compound  case  method  remark  ¹⁷O NMR quadrupolar coupling parameter C_Q [MHz]
amorphous InGaZnO4 (cooled at 3 K/ps)  O atom (bonded to 2 Ga and 2 Zn; 2.75 Å from the defect) at an O vacancy holding two H (charge 0; as two H on metals; the missing O was bonded to 2 In, 1 Ga and 1 Zn; nearest metals Ga at 1.7 Å, Zn at 2.0 Å, In at 2.2 Å, In at 2.6 Å and Zn at 3.3 Å)  HSE06 on r²SCAN geometries  such values missed their lab check; a learned potential made the glass  2.76